Relaxed structures from a DFT study of Bi on S's site in Zn4SeS3 (P-43m)

They can include metastable forms and reference structures, such as a clean host or a free molecule. Learned potentials proposed many of the starting structures, and made any amorphous part.

A periodic cell (BiS17Se6Zn24, charge +2, net moment 3 μB), relaxed in HSE06:
48
Lattice="-5.4591 -5.4591 5.4591 -5.4591 5.4591 5.4591 -5.4591 0 -10.9182" pbc="T T T"
Zn -7.207 1.077 -6.56
S -8.131 -2.707 -5.493
Se -10.898 0.005 -5.468
Se -5.409 -0.007 -5.461
S -8.25 2.751 -5.434
Zn -9.171 -4.384 -4.368
Zn -6.793 -1.428 -4.037
Zn -9.561 1.41 -4.012
S -8.121 0.04 -2.778
Bi -10.919 -2.72 -2.736
S -2.731 -0.024 -2.732
S -10.918 2.752 -2.735
Zn -12.276 1.411 -1.454
Zn -6.801 -4.061 -1.404
Zn -4.049 -1.398 -1.389
Zn -6.808 1.437 -1.383
Zn -9.499 4.025 -1.411
Zn -9.148 -1.095 -1.098
S -8.127 -2.767 0.035
Se -10.94 0.005 0.002
Se -5.467 -0.015 -0.003
Se -0.05 -0.01 -0.008
S -8.184 2.718 -0.011
Zn -9.49 -4.065 1.427
Zn -12.267 -1.469 1.402
Zn -6.831 -1.379 1.442
Zn -9.499 1.418 1.41
Zn -4.12 1.398 1.398
Zn -6.873 4.06 1.383
S -5.488 -2.751 2.738
S -10.89 -2.749 2.715
S -13.578 -0.056 2.749
S -2.802 -0.054 2.703
S -8.189 0.005 2.725
S -10.888 2.722 2.737
S -5.493 2.721 2.715
Zn -6.89 -4.066 4.026
Zn -4.114 -1.468 4.049
Zn -9.549 -1.377 4.011
Zn -6.881 1.417 4.044
Zn -4.127 4.03 4.028
S -8.254 -2.766 5.417
Se -10.915 -0.017 5.456
S -8.193 2.72 5.462
Zn -7.234 -1.093 6.548
Zn -9.571 1.437 6.833
Zn -6.88 4.027 6.863
S -8.258 0.042 8.227

A periodic cell (BiS17Se6Zn24, charge +5), relaxed in DD-RSH-CAM with forces of up to 0.17 eV/Å left:
48
Lattice="-5.4591 -5.4591 5.4591 -5.4591 5.4591 5.4591 -5.4591 0 -10.9182" pbc="T T T"
Zn -7.379 1.057 -6.607
Se -5.474 0.117 -5.585
S -8.248 -2.719 -5.538
S -8.322 2.775 -5.504
Se -10.939 -0.119 -5.367
Zn -9.284 -4.387 -4.434
Zn -6.8 -1.446 -4.309
Zn -9.703 1.527 -4.142
Zn -4.184 1.31 -3.946
S -5.514 -2.74 -2.778
S -8.24 -0.074 -2.759
S -2.78 -0.008 -2.752
S -5.554 2.709 -2.771
S -11.003 2.72 -2.718
Bi -10.002 -1.67 -1.732
Zn -12.427 1.405 -1.5
Zn -6.799 -1.377 -1.382
Zn -3.908 -1.439 -1.377
Zn -9.612 4.033 -1.45
Zn -6.879 1.569 -1.291
S -8.283 -2.714 -0.111
Se -11.021 0.018 0.008
Se -5.469 0.011 0.014
Se -0.18 0.014 0.03
S -8.305 2.774 -0.002
Zn -12.415 -1.485 1.394
Zn -1.487 -1.448 1.42
Zn -9.418 1.333 1.367
Zn -6.931 4.044 1.4
Zn -4.088 1.516 1.528
Zn -6.888 -1.286 1.572
S -5.6 -2.783 2.695
S -13.72 -0.057 2.686
S -2.908 -0.091 2.678
S -8.291 -0.012 2.811
S -5.613 2.682 2.75
Zn -6.96 -4.057 4.043
Zn -4.235 -1.491 3.995
Zn -9.672 -1.429 4.045
Zn -12.319 1.192 3.977
Zn -4.302 4.065 4.042
Zn -6.893 1.335 4.136
S -8.349 -2.788 5.409
Se -10.99 -0.032 5.482
S -8.228 2.656 5.503
Zn -7.378 -1.11 6.531
Zn -9.629 1.405 6.858
S -8.348 -0.021 8.242

A periodic cell (BiS17Se6Zn24, charge +4, net moment 1 μB), relaxed in DD-RSH-CAM with forces of up to 0.30 eV/Å left:
48
Lattice="-5.4591 -5.4591 5.4591 -5.4591 5.4591 5.4591 -5.4591 0 -10.9182" pbc="T T T"
Zn -7.207 1.224 -6.633
S -8.204 -2.711 -5.557
Se -5.437 0.06 -5.566
Se -10.957 -0.106 -5.392
S -8.359 2.765 -5.449
Zn -9.253 -4.352 -4.431
Zn -6.859 -1.361 -4.262
Zn -9.661 1.425 -4.066
Zn -4.186 1.279 -3.923
S -5.552 -2.729 -2.761
S -8.141 0.045 -2.81
S -2.777 -0.037 -2.719
S -11.001 2.719 -2.743
Bi -10.255 -2.033 -1.648
Zn -12.378 1.384 -1.5
Zn -9.594 3.998 -1.456
Zn -3.983 -1.462 -1.374
Zn -6.99 -1.351 -1.383
Zn -6.895 1.564 -1.43
S -8.319 -2.778 -0.08
Se -10.982 -0.067 -0.083
Se -5.51 0.006 -0.02
Se -0.153 0.034 0.03
S -8.277 2.744 -0.02
Zn -9.483 1.331 1.32
Zn -12.405 -1.45 1.362
Zn -1.483 -1.413 1.431
Zn -6.941 4.03 1.396
Zn -4.112 1.468 1.507
Zn -6.899 -1.267 1.574
S -10.963 -2.688 2.665
S -5.586 -2.747 2.706
S -13.716 -0.05 2.695
S -2.837 -0.019 2.725
S -5.598 2.69 2.745
S -8.302 0.033 2.799
Zn -6.949 -4.052 4.039
Zn -4.184 -1.45 4.002
Zn -12.321 1.202 4.002
Zn -9.648 -1.4 4.05
Zn -6.895 1.367 4.138
Zn -4.277 4.048 4.061
S -8.354 -2.797 5.409
Se -10.984 -0.03 5.502
S -8.232 2.682 5.518
Zn -7.365 -1.121 6.533
Zn -9.623 1.416 6.872
S -8.342 -0.023 8.244

A periodic cell (BiS17Se6Zn24, charge +3), relaxed in DD-RSH-CAM with forces of up to 0.11 eV/Å left:
48
Lattice="-5.4591 -5.4591 5.4591 -5.4591 5.4591 5.4591 -5.4591 0 -10.9182" pbc="T T T"
Zn -6.935 -1.366 -9.398
Zn -9.584 -1.541 -6.7
Zn -7.367 1.256 -6.691
Se -5.375 0.261 -5.753
S -7.966 -2.697 -5.49
S -8.451 2.754 -5.409
Se -11.026 -5.233 -5.177
Se -10.979 -0.38 -4.97
Zn -9.078 -4.185 -4.201
Zn -6.594 -1.271 -4.234
Zn -9.585 1.378 -3.917
S -7.9 0.143 -2.894
Bi -10.956 -2.312 -2.719
S -2.742 -0.021 -2.732
S -10.932 2.769 -2.703
Zn -12.296 1.369 -1.51
Zn -9.461 4.11 -1.498
Zn -4.033 -1.414 -1.386
Zn -6.704 1.534 -1.435
Zn -8.664 -1.16 -1.251
Se -10.915 -0.47 -0.587
S -8.169 2.753 -0.081
S -7.954 -2.819 0.047
Se -5.503 -0.028 -0.036
Zn -12.282 -1.54 1.232
Zn -9.446 -4.058 1.364
Zn -6.871 4.038 1.426
Zn -6.794 -1.378 1.474
Zn -4.246 1.373 1.469
Zn -9.272 1.537 1.498
S -10.844 -2.693 2.592
S -10.847 2.742 2.627
S -13.42 -0.084 2.664
S -2.98 -0.087 2.792
S -8.168 -0.015 2.772
S -5.558 -2.708 2.87
S -5.561 2.692 2.879
Zn -9.603 -1.379 3.995
Zn -12.158 1.364 4
Zn -6.951 -4.076 4.101
Zn -6.935 1.352 4.209
Zn -4.349 4.169 4.221
S -8.441 -2.826 5.414
Se -10.893 -0.029 5.504
S -8.205 2.736 5.555
Zn -7.729 -1.195 6.743
Zn -9.685 1.539 6.894
S -8.508 0.139 8.353

A periodic cell (BiS17Se6Zn24, charge +2, net moment 1 μB), relaxed in DD-RSH-CAM:
48
Lattice="-5.4591 -5.4591 5.4591 -5.4591 5.4591 5.4591 -5.4591 0 -10.9182" pbc="T T T"
Zn -6.92 -1.38 -9.451
Zn -9.592 -1.473 -6.771
Zn -7.302 1.236 -6.625
Se -5.402 0.127 -5.594
S -8.052 -2.696 -5.482
Se -11.003 -0.079 -5.357
S -8.436 2.754 -5.365
Se -10.983 -5.286 -5.237
Zn -6.691 -1.347 -4.153
Zn -9.174 -4.13 -4.131
Zn -9.657 1.363 -3.961
S -7.986 0.126 -2.865
S -2.736 -0.015 -2.718
S -10.966 2.754 -2.688
Bi -11.033 -2.471 -2.476
Zn -12.342 1.365 -1.484
Zn -9.505 4.087 -1.468
Zn -4.057 -1.4 -1.393
Zn -6.744 1.494 -1.424
Zn -8.764 -1.232 -1.265
Se -10.95 -0.435 -0.466
S -8.191 2.741 -0.071
Se -5.478 0 -0.017
S -7.973 -2.82 0.089
Zn -12.312 -1.525 1.314
Zn -9.47 -4.065 1.4
Zn -6.88 4.062 1.402
Zn -6.781 -1.365 1.48
Zn -4.168 1.416 1.454
Zn -9.35 1.498 1.453
S -10.857 -2.699 2.651
S -13.492 -0.064 2.707
S -8.19 0.003 2.728
S -10.883 2.706 2.662
S -5.517 -2.734 2.819
S -2.898 -0.058 2.761
S -5.529 2.755 2.794
Zn -9.555 -1.379 4.022
Zn -12.197 1.345 4.04
Zn -6.916 -4.068 4.098
Zn -6.879 1.398 4.119
Zn -4.256 4.15 4.165
S -8.333 -2.775 5.434
Se -10.891 -0.033 5.489
S -8.2 2.753 5.489
Zn -7.362 -1.175 6.709
Zn -9.629 1.512 6.847
S -8.429 0.101 8.262

A periodic cell (BiS17Se6Zn24, charge +1, net moment 2 μB), relaxed in DD-RSH-CAM with forces of up to 0.11 eV/Å left:
48
Lattice="-5.4591 -5.4591 5.4591 -5.4591 5.4591 5.4591 -5.4591 0 -10.9182" pbc="T T T"
Zn -7.217 1.227 -6.698
S -8.066 -2.696 -5.525
Se -5.434 0.063 -5.542
Se -10.942 -5.399 -5.387
Se -10.952 -0.053 -5.404
S -8.306 2.763 -5.404
Zn -9.156 -4.233 -4.231
Zn -6.768 -1.376 -4.088
Zn -9.575 1.386 -4.016
S -8.07 0.079 -2.794
Bi -10.914 -2.739 -2.736
S -2.727 -0.028 -2.733
S -10.916 2.756 -2.734
Zn -12.26 1.386 -1.455
Zn -4.056 -1.404 -1.398
Zn -6.797 1.458 -1.392
Zn -9.496 4.06 -1.423
Zn -9.131 -1.222 -1.241
Se -10.885 -0.048 -0.064
Se -5.473 -0.017 -0.016
S -8.189 2.731 -0.016
S -8.075 -2.773 0.056
Zn -9.482 -4.08 1.391
Zn -12.253 -1.471 1.353
Zn -1.419 -1.401 1.414
Zn -9.511 1.395 1.373
Zn -4.127 1.39 1.399
Zn -6.861 4.054 1.389
Zn -6.825 -1.37 1.45
S -10.873 -2.749 2.687
S -13.515 -0.084 2.739
S -2.858 -0.083 2.709
S -8.187 0.023 2.727
S -10.891 2.726 2.705
S -5.483 2.727 2.744
S -5.503 -2.745 2.763
Zn -9.554 -1.37 4
Zn -6.891 -4.078 4.06
Zn -4.121 -1.471 4.098
Zn -12.247 1.388 4.051
Zn -6.864 1.397 4.079
Zn -4.148 4.082 4.079
S -8.301 -2.771 5.391
Se -10.9 -0.016 5.469
S -8.188 2.734 5.465
Zn -7.245 -1.228 6.698
Zn -9.578 1.461 6.844
S -8.307 0.079 8.243

A periodic cell (BiS17Se6Zn24, net moment 1 μB), relaxed in DD-RSH-CAM with forces of up to 0.11 eV/Å left:
48
Lattice="-5.4591 -5.4591 5.4591 -5.4591 5.4591 5.4591 -5.4591 0 -10.9182" pbc="T T T"
Zn -6.853 -1.384 -9.511
Zn -9.533 -1.433 -6.831
Zn -7.106 1.321 -6.678
S -8.057 -2.709 -5.558
Se -5.457 0.006 -5.471
S -8.312 2.756 -5.369
Zn -9.306 -4.15 -4.274
Zn -6.833 -1.4 -4.045
Zn -9.568 1.36 -3.998
S -5.457 2.712 -2.775
Bi -10.878 -2.726 -2.735
S -5.458 -2.719 -2.705
S -8.142 0.021 -2.716
S -2.728 -0.036 -2.736
S -10.913 2.749 -2.734
Zn -12.255 1.36 -1.463
Zn -6.85 -4.069 -1.4
Zn -4.058 -1.396 -1.383
Zn -6.833 1.43 -1.399
Zn -9.512 4.08 -1.423
Zn -9.296 -1.328 -1.179
Se -10.892 0.035 0.032
Se -5.47 -0.006 -0.003
S -8.19 2.746 -0.02
S -8.067 -2.769 0.121
Zn -9.505 -4.085 1.4
Zn -12.29 -1.422 1.367
Zn -9.515 1.45 1.412
Zn -4.072 1.384 1.383
Zn -6.853 4.06 1.376
Zn -6.809 -1.367 1.474
S -13.593 -0.029 2.712
S -8.184 0.041 2.731
S -2.786 -0.035 2.725
S -5.464 2.717 2.696
S -5.457 -2.742 2.766
Zn -6.863 -4.092 4.046
Zn -9.57 -1.366 3.976
Zn -4.082 4.039 4.02
Zn -6.849 1.427 4.065
S -8.31 -2.779 5.324
Se -5.462 5.426 5.423
Se -10.906 -0.002 5.452
Se -5.479 -0.011 5.461
S -8.182 2.742 5.47
Zn -7.121 -1.348 6.655
Zn -9.545 1.432 6.849
S -8.235 0.025 8.174

A periodic cell (BiS17Se6Zn24, charge -1), relaxed in DD-RSH-CAM:
48
Lattice="-5.4591 -5.4591 5.4591 -5.4591 5.4591 5.4591 -5.4591 0 -10.9182" pbc="T T T"
Zn -6.85 -1.389 -9.519
Zn -9.556 -1.455 -6.805
Zn -6.971 1.253 -6.759
S -8.124 -2.757 -5.506
Se -5.465 -0.091 -5.386
S -8.245 2.703 -5.421
Zn -9.405 -4.205 -4.171
Zn -6.896 -1.445 -4.004
Zn -9.549 1.382 -4.03
Bi -10.917 -2.739 -2.732
S -5.479 -2.729 -2.664
S -2.727 -0.021 -2.733
S -8.125 0.077 -2.71
S -10.915 2.739 -2.733
Zn -6.902 -4.075 -1.392
Zn -4.068 -1.382 -1.384
Zn -12.286 1.381 -1.443
Zn -6.809 1.452 -1.398
Zn -9.523 4.072 -1.407
Zn -9.4 -1.287 -1.284
Se -5.46 0.012 0.011
S -8.181 2.741 -0.002
S -8.124 -2.726 0.079
Se -10.905 0.075 0.056
Zn -12.277 -1.452 1.339
Zn -9.508 -4.089 1.371
Zn -6.837 -1.37 1.448
Zn -4.013 1.386 1.385
Zn -9.531 1.466 1.432
Zn -6.85 4.078 1.374
S -10.88 -2.737 2.687
S -13.57 -0.094 2.719
S -2.806 -0.098 2.729
S -8.187 0.049 2.726
S -5.438 2.733 2.653
S -5.495 -2.734 2.761
Zn -9.54 -1.37 4.003
Zn -6.843 1.468 4.019
Zn -4.02 4.012 3.998
Zn -6.866 -4.087 4.079
S -8.252 -2.724 5.37
Se -10.913 0.012 5.443
Se -5.471 0.072 5.392
Se -5.451 5.367 5.376
S -8.194 2.744 5.45
Zn -6.974 -1.29 6.736
Zn -9.563 1.454 6.849
S -8.252 0.072 8.159

A periodic cell (BiS17Se6Zn24, charge +3, net moment 2 μB), relaxed in DD-RSH-CAM with forces of up to 0.12 eV/Å left:
48
Lattice="-5.4591 -5.4591 5.4591 -5.4591 5.4591 5.4591 -5.4591 0 -10.9182" pbc="T T T"
Zn -7.302 1.069 -6.513
S -8.117 -2.684 -5.458
Se -5.402 0.059 -5.515
Se -10.934 -0.023 -5.429
S -8.357 2.767 -5.414
Zn -9.155 -4.362 -4.361
Zn -6.729 -1.394 -4.082
Zn -9.635 1.405 -3.986
S -8.044 0.107 -2.84
S -2.744 -0.028 -2.731
S -10.959 2.766 -2.712
Bi -11.092 -2.238 -2.253
Zn -12.363 1.448 -1.49
Zn -4.053 -1.409 -1.392
Zn -6.737 1.494 -1.423
Zn -9.527 4.06 -1.44
Zn -8.685 -0.949 -0.975
Se -10.975 -0.28 -0.308
S -8.201 2.715 -0.073
Se -5.483 -0.019 -0.024
S -8.038 -2.806 0.076
Se -0.101 0.069 0.099
Zn -9.484 -4.069 1.425
Zn -12.338 -1.509 1.412
Zn -1.468 -1.419 1.428
Zn -4.155 1.407 1.419
Zn -6.896 4.06 1.379
Zn -6.761 -1.399 1.488
Zn -9.345 1.501 1.488
S -10.857 -2.7 2.67
S -13.565 -0.036 2.74
S -8.183 -0.029 2.723
S -2.846 -0.041 2.72
S -10.886 2.691 2.688
S -5.534 2.73 2.729
S -5.482 -2.766 2.795
Zn -6.917 -4.069 4.047
Zn -9.55 -1.384 4.039
Zn -12.226 1.371 4.046
Zn -4.119 -1.461 4.081
Zn -6.879 1.407 4.07
Zn -4.252 4.084 4.081
S -8.285 -2.782 5.435
Se -10.915 -0.033 5.474
S -8.206 2.717 5.468
Zn -7.337 -1.059 6.536
Zn -9.609 1.465 6.829
S -8.351 0.053 8.252

A periodic cell (BiS17Se6Zn24, charge +2, net moment 3 μB), relaxed in DD-RSH-CAM:
48
Lattice="-5.4591 -5.4591 5.4591 -5.4591 5.4591 5.4591 -5.4591 0 -10.9182" pbc="T T T"
Zn -7.218 1.071 -6.551
S -8.129 -2.695 -5.493
Se -10.888 0.002 -5.464
Se -5.401 -0.001 -5.467
S -8.252 2.764 -5.434
Zn -9.16 -4.391 -4.377
Zn -6.783 -1.424 -4.04
Zn -9.56 1.417 -4.013
S -8.119 0.042 -2.788
Bi -10.919 -2.719 -2.736
S -2.731 -0.03 -2.732
S -10.918 2.759 -2.735
Zn -12.277 1.419 -1.453
Zn -6.797 -4.064 -1.401
Zn -4.048 -1.401 -1.386
Zn -6.808 1.436 -1.385
Zn -9.497 4.024 -1.409
Zn -9.137 -1.084 -1.091
S -8.126 -2.773 0.034
Se -10.95 0.002 -0.001
Se -5.472 -0.019 -0.006
Se -0.058 -0.004 -0.001
S -8.186 2.713 -0.011
Zn -9.488 -4.068 1.428
Zn -12.267 -1.469 1.408
Zn -6.833 -1.382 1.443
Zn -9.504 1.414 1.408
Zn -4.124 1.396 1.394
Zn -6.874 4.058 1.381
S -10.888 -2.752 2.714
S -5.491 -2.754 2.739
S -2.803 -0.052 2.696
S -8.189 0.005 2.725
S -10.887 2.721 2.738
S -5.494 2.72 2.713
S -13.576 -0.054 2.756
Zn -6.893 -4.069 4.025
Zn -4.114 -1.468 4.044
Zn -9.548 -1.38 4.01
Zn -6.876 1.413 4.045
Zn -4.136 4.034 4.031
S -8.254 -2.772 5.417
Se -10.91 -0.021 5.459
S -8.191 2.715 5.462
Zn -7.244 -1.082 6.54
Zn -9.571 1.437 6.836
Zn -6.882 4.026 6.861
S -8.26 0.044 8.238

A periodic cell (BiS17Se6Zn24, charge +4, atomic moments summing to 0.7 μB), relaxed in r2SCAN with forces of up to 0.14 eV/Å left:
48
Lattice="-5.4591 -5.4591 5.4591 -5.4591 5.4591 5.4591 -5.4591 0 -10.9182" pbc="T T T"
Zn -7.35 1.041 -6.56
S -8.247 -2.722 -5.504
Se -5.463 0.064 -5.54
S -8.285 2.78 -5.495
Zn -9.207 -4.439 -4.404
Zn -6.806 -1.455 -4.248
Zn -9.724 1.56 -4.178
Zn -4.124 1.355 -3.99
S -8.28 -0.054 -2.825
S -5.528 -2.742 -2.734
S -2.77 0.006 -2.737
S -11.015 2.726 -2.722
S -5.501 2.699 -2.741
Bi -10.255 -1.625 -2.077
Zn -12.417 1.399 -1.458
Zn -9.607 4.029 -1.457
Zn -7.005 -1.365 -1.351
Zn -3.978 -1.407 -1.404
Zn -6.838 1.597 -1.258
Se -11.01 -0.041 -0.054
S -8.151 -2.79 0.043
Se -5.501 -0.012 0.016
Se -0.111 -0.012 0.035
S -8.303 2.773 0.013
Zn -9.456 1.302 1.338
Zn -12.344 -1.488 1.407
Zn -1.486 -1.446 1.398
Zn -6.928 4.07 1.405
Zn -4.077 1.513 1.489
Zn -6.905 -1.431 1.555
S -13.652 -0.082 2.727
S -2.864 -0.063 2.683
S -5.572 2.711 2.716
S -5.528 -2.784 2.756
S -8.263 -0.026 2.758
Zn -4.179 -1.462 4.013
Zn -6.942 1.402 4.045
Zn -4.234 4.063 4.014
Zn -6.918 -4.076 4.065
Zn -9.578 -1.437 4.06
Zn -12.334 1.226 4.102
Se -5.5 -0.012 5.426
S -8.244 -2.756 5.462
Se -10.937 -0.073 5.478
S -8.248 2.69 5.47
Zn -7.201 -1.123 6.651
Zn -9.629 1.418 6.833
S -8.344 0.029 8.215
